Simulation summary

ZrPt5Co2 [I4/mmm, tetragonal], magnetic moments reversed on every other (001) plane by HSE12s → net magnetic moment 0.00 μB/atom
CoAlPb [Pnma, orthorhombic] by PET-OMat-S (machine-learned potential) (remark: without LO-TO splitting) → highest zone-center phonon frequency 294 cm-1
Ag6HgGa [P4/mmm, tetragonal] by DFT-LDA → density of states within about 0.2 eV of the Fermi level 0.306 states/eV per atom
baddeleyite titania, +2% uniaxial strain parallel to [010] by HSE → lattice constant a 4.770 Å, lattice constant b 4.949 Å, lattice constant c 4.993 Å, density 4.571 g/cm³, mean distance to the nearest neighbour 1.911 Å, shortest distance from O to its first shell of neighbours 1.874 Å; vs expt.: unstrained TiO2 (akaogiite, P21/c): density 4.72 g/cm³